Simulation summary

[r2SCAN] Cu5Ir in No. 155: mean atomic volume = 12.1 A^3/atom
[SevenNet-0 (machine-learned potential)] antifluorite Mg2Ge in No. 225, uniaxially strained by -1% along [001]: E(ε) − E(0) = 0.388 meV per atom, σ_uniaxial (tensile > 0) = -0.564 GPa
[r2SCAN] Ga2Ni4FeMn in No. 123, uniaxially strained by +3% along [001]: a = 3.759 Å, cell length c = 6.715 Å, density ρ = 8.487 g/cm3, mean nearest-neighbor separation = 2.507 Å, min. Mn–1NN distance = 2.547 Å, longest center-to-vertex distance in the Mn coordination polyhedron = 2.658 Å
[r2SCAN] MoP2 in No. 12, uniaxially strained by -2.4% along [001]: electronic DOS in a window of about ±0.2 eV centered on the Fermi energy = 0.268 states/eV per atom, E(ε) − E(0) = 8.508 meV per atom, σ_uniaxial (tensile > 0) = -7.376 GPa
[r2SCAN] Hf3Ta4TiSi4 in Amm2: electronic DOS in a window of about ±0.4 eV centered on the Fermi energy = 0.501 states/eV per atom
[PET-OMat-S (machine-learned potential)] K4RbCsCl6 in No. 12 (remark: without LO-TO splitting): highest-frequency Γ mode without LO–TO splitting = 168 1/cm
[r2SCAN] TlSe-type GaInTe2, -3% biaxial strain parallel to (100), zero out-of-plane strain: E(ε) − E(0) = 12.68 meV per atom, average in-plane stress (σxx + σyy)/2 (tensile > 0) = -2.305 GPa
[r2SCAN] MnAlB in C2/m, +3.6% biaxial strain in the (001) plane: a = 7.802 Å, b-axis length = 3.033 Å, cell length c = 5.445 Å, density ρ = 4.782 g/cm3, mean nearest-neighbor separation = 1.990 Å, min. Al–1NN distance = 2.183 Å